Computed values

With PBEsol, we obtain for a chalcopyrite CuAlSe2(110) slab in I-42d, tetragonal (7.9 Å film) an E_vac − E_VBM of 5.38 eV.

With r2SCAN, we obtain for an InAl2BP4(11-20) slab in P3m1, trigonal (3.8 Å film) an E_vac − E_VBM of 5.32 eV.

With PBE+D3, we obtain for an ordered Sn0.25Ge0.75(11-20) slab in R3m, rhombohedral (6.3 Å film, hydrogen-capped) an E_vac − E_VBM of 4.69 eV.

With r2SCAN, we obtain for a 2D form of NiGa2S4 an E_vac − E_VBM of 4.98 eV.

Calculations on an ordered ZnS0.25Se0.5Te0.25(11-20) slab in P3m1, trigonal (8.2 Å film) with PBEsol yield an E_vac − E_VBM of 5.63 eV.

With HSEsol, we obtain for the (100) surface of TiGeO4 in Pmn21 (4.4 Å film) an E_vac − E_VBM of 7.74 eV.

Calculations on the (110) surface of GaAlN2 in P4/mmm (6.2 Å film) with LDA yield an E_vac − E_VBM of 4.63 eV.

Calculations on an ordered Si0.5Ge0.5O2(010) slab in Cmmm, orthorhombic (12.4 Å film) with PBE yield an E_vac − E_VBM of 7.79 eV.